Simulation summary

Crystal	Symmetry	System	Functional	Remark	Result
LaAuNiZn	R3m	-	HSE03	-	theoretical E_gap 0.00 eV
Hf2CrIn	P4/mmm	-	PET-OMat-S (machine-learned potential)	-	lowest zone-centre optic mode frequency (negative when imaginary) 75.07 1/cm
Zr3PtS4Se4	P3m1	-	r²SCAN+D3(BJ)	-	mh* (harmonic average over directions) 0.515 mₑ; largest normal-mode wavenumber at the simulation cell's Brillouin-zone center 319.1 1/cm
ScTaAl4	F-43m	-	MS1	-	formation energy per atom -0.33 eV per atom
SrMgAgBi	F-43m	-	r2SCAN	without LO-TO splitting	top zone-centre optical mode 137 1/cm
Cs3RbAu2P2	Pm	-	HSE06	-	theoretical E_gap 1.36 eV
HfTi2GeC4	P3m1	-	PBEsol	-	volume per atom 13.2 Å³ per atom
FeInF6	R-3	-	r2SCAN	not the ground state; doubtful: two programs disagree under PBEsol	a 5.189 Å; mean distance between the indium site and the 6 closest atoms 2.079 Å
LiAgGa2Se4	I-4	-	r²SCAN+D3(BJ)	-	⟨ε∞⟩ 6.348; directionally averaged long-wavelength refractive index 2.520
In2PbCl6	R3	-	PBEsol	-	ε(0) 14.5
Sn3PtS6Se2	P3m1	[11-20] axis strained uniaxially by +2.4%	rVV10	-	strain-induced change in total energy 4.135 meV atom⁻¹; uniaxial normal stress (compression negative) 2.268 GPa
K2Sb2SSe3	P1	-	GAM	-	mh* (harmonic average over directions) 1.991 mₑ; polycrystalline shear modulus in the Voigt-Reuss-Hill approximation 7.12 GPa; E_VRH 17.84 GPa; Poisson's ratio from the Hill-averaged bulk and shear moduli 0.252; vL (polycrystal) 2.498 km/s; speed of sound (shear waves, polycrystal) 1.438 km/s
HfTa5N6	P-6m2	-	PBEsol	-	formation energy per atom -1.34 eV per atom
Ca2ThTe2S2	Cmmm	-	r2SCAN	-	conduction-band effective mass 0.38 mₑ
MoSi2-type Au2Al	-	(001)-plane biaxial strain: -0.5%	rSCAN	-	near-Fermi-level density of states (DOS, window half-width ≈ 0.2 eV) 0.222 states/eV per atom; average Fermi velocity 12.30 10⁵ m/s
PtZn2Au	P4/mmm	-	optB86b-vdW	-	theoretical E_gap 0.00 eV